DFT results

Crystal, Space group, System, Theory, Remark, Result
intermetallic Zr4Zn3Al, "P4/mmm, no. 123", -, optPBE-vdW, doubtful: it includes the strain energy of another functional's geometry, E_f -0.31 eV atom⁻¹
ordered GaTe0.25Se0.75, "Pmn2_1, no. 31", "Al_{Ga} (site 3 of 4), 1 out of 16", MACE-MPA-0+D3(BJ) (machine-learned potential), -, substitution energy -0.21 eV